First-principles data

When NiAs-type MgTe (space group P63/mmc) is calculated with DFT-r2SCAN, the shear modulus (Hill average) is 24.22 GPa, the Young's modulus (Hill average) is 62.69 GPa and the energy relative to the wurtzite structure is 61.07 meV/atom.
When tetragonal In₈PAs₇ (space group I-42m) is calculated with DFT-PBEsol, the lattice constant a is 6.065 Å, the lattice constant c is 24.22 Å, the density is 5.495 g/cm³, the mean distance to the nearest neighbour is 2.611 Å, the shortest distance from As to its first shell of neighbours is 2.630 Å and the longest distance from As to its first shell of neighbours is 2.639 Å.
When monoclinic CoRuGeSi (space group Pm) is calculated with PET-OMat-S (machine-learned potential) (remark: without LO-TO splitting), the highest zone-center phonon frequency is 429 cm-1.
We ran HSE06@PBE on monoclinic SiGe (space group Cm) and found that its calculated band gap is 1.03 eV. When Si0.5Ge0.5 (alloy, amorphous) is measured, the optical gap is 1.43 eV (film, hydrogenated a-Si,Ge:H, about 50 at.% Ge, magnetron sputtered, Tauc plot).
When Sr2CdOsO6 (space group Fm-3m) is calculated with MACE-MPA-0 (machine-learned potential), the bulk modulus is 119 GPa.
We ran HSE06@PBE on rhombohedral GeSi₅C₅Sn (space group R3) (-1% biaxial strain in the (0001) plane) (remark: doubtful: the step to a band edge, which was taken from another method's bands, may not hold here) and found that its calculated band gap is 2.56 eV.
When rhombohedral CoNi₂Cu₂ (space group R3m) is calculated with SevenNet-l3i5 (machine-learned potential), the lowest optical phonon at the zone centre (negative if imaginary) is 70.17 cm⁻¹.
We ran DFT-PBE on GaAlAsSb (space group Pmm2) (+2% uniaxial strain along [100], other dimensions held) and found that its calculated smallest direct gap is 0.153 eV.